{"compound": "Ti3TaGa2N2", "space_group": "P3m1", "system": "Mn substituting for Ti (site 2 of 3), 1 in 12", "method": "MACE-MPA-0 (machine-learned potential)", "substitution energy [eV]": 1.9}
{"compound": "K3Zn2F7", "space_group": "#139", "system": "substitutional calcium impurity at the potassium site (CaK) (12-fold site), site fraction 1/6", "method": "PET-OMAD-S (machine-learned potential)", "substitution energy [eV]": -0.6}
{"compound": "HfPdAgAl", "space_group": "#216", "system": "substitutional germanium impurity at the aluminum site (GeAl), site fraction 1/8", "method": "r2SCAN meta-GGA", "substitution energy [eV]": 0.8}
{"compound": "delafossite AgAlO2", "space_group": "#166", "system": "substitutional antimony impurity at the aluminum site (SbAl), site fraction 1/16", "method": "r2SCAN+rVV10", "substitution energy [eV]": 7.4}
{"compound": "ordered In0.375Ga0.625N", "space_group": "#8", "system": "substitutional germanium impurity at the indium site (GeIn) (site 2 of 3), site fraction 1/6", "method": "DFT (PBEsol)", "substitution energy [eV]": 0.2}
{"compound": "SrNi2Al9", "space_group": "P6/mmm", "system": "Pd substituting for Ni, 1 in 12", "method": "BEEF-vdW", "substitution energy [eV]": 0.2}
{"compound": "Y3GeTe2", "space_group": "#12", "system": "substitutional chlorine impurity at the tellurium site (ClTe) (site 1 of 3), site fraction 1/12", "method": "PET-OMat-S (machine-learned potential)", "substitution energy [eV]": -0.1}
{"compound": "Ti5Ge2Si", "space_group": "#69", "system": "substitutional bismuth impurity at the silicon site (BiSi), site fraction 1/4", "method": "MACE-MPA-0 (machine-learned potential)", "substitution energy [eV]": 1.3}
{"compound": "ε-TiO", "system": "substitutional lead impurity at the titanium site (PbTi) (3-fold site), site fraction 1/18", "method": "r2SCAN meta-GGA", "substitution energy [eV]": 5.0}
{"compound": "GeO2", "space_group": "#62", "system": "substitutional indium impurity at the germanium site (InGe), site fraction 1/8", "method": "r2SCAN meta-GGA", "substitution energy [eV]": 2.9}
{"compound": "IrO2", "space_group": "#205", "system": "substitutional arsenic impurity at the iridium site (AsIr), site fraction 1/16", "method": "HSE06 hybrid DFT", "substitution energy [eV]": -1.0}
{"compound": "ordered AlAs0.6Sb0.4", "space_group": "#8", "system": "substitutional tellurium impurity at the arsenic site (TeAs) (site 1 of 2), site fraction 1/15", "method": "DFT-LDA", "remark": "doubtful: it includes the strain energy of another functional's geometry", "substitution energy [eV]": 0.9}
{"compound": "In3Se4", "space_group": "#166", "system": "substitutional manganese impurity at the indium site (MnIn) (3-fold site), site fraction 1/12", "method": "MACE-MPA-0 (machine-learned potential)", "remark": "doubtful: it includes the strain energy of another functional's geometry", "substitution energy [eV]": 0.4}
{"compound": "BeCdGeO4", "space_group": "#82", "system": "substitutional bismuth impurity at the germanium site (BiGe), site fraction 1/5", "method": "optPBE-vdW", "remark": "doubtful: it includes the strain energy of another functional's geometry", "substitution energy [eV]": 3.6}
{"compound": "Rh3Ge2", "space_group": "#164", "system": "substitutional aluminum impurity at the germanium site (AlGe), site fraction 1/12", "method": "PET-OMAD-S (machine-learned potential)", "substitution energy [eV]": -0.6}
{"compound": "Pb6S5Se", "space_group": "#164", "system": "substitutional nitrogen impurity at the sulfur site (NS) (site 2 of 3), site fraction 1/15", "method": "SevenNet-0 (machine-learned potential)", "substitution energy [eV]": 3.1}